Computed values

compound & case & functional & remark & decimal logarithm of the uptake-rate ratio O-covered Mo : HfO₂ at 250 °C & decimal logarithm of the uptake-rate ratio O-covered Mo : HfO₂ at 400 °C \\
\hline
Mo(110) with 0.5 ML O in threefold hollows (2×1) versus amorphous HfO₂ with 6.7 OH per nm² & initial uptake of MoO2Cl2 with no inhibitor, gas-phase precursor at a pressure of 10 Pa & transition-state theory on rev-vdW-DF2//r2SCAN+rVV10 (no better than guessing on published processes) & this method missed its lab check on sticking probabilities; first steps on ideal surfaces, not a film's selectivity; one patch of a glass that a learned potential made; this approach missed its lab check on selectivity; uptake on O-covered Mo may be too high & 0.0 & -0.3 \\